tetragonal VTiGe in P4/nmm, No. 129; PET-OMat-S (machine-learned potential); elastic constant C11 166.0 GPa; elastic constant C12 172.3 GPa; elastic constant C13 92.31 GPa; elastic constant C33 290.4 GPa; elastic constant C44 76.61 GPa